Computed values

According to r²SCAN, AuV3B5 [P-3m1] has a net moment of 0.00 μB per atom.

At the r²SCAN level, Zr15Ni16Sn14Sb2 [Cm] shows a net moment of 0.00 μB per atom.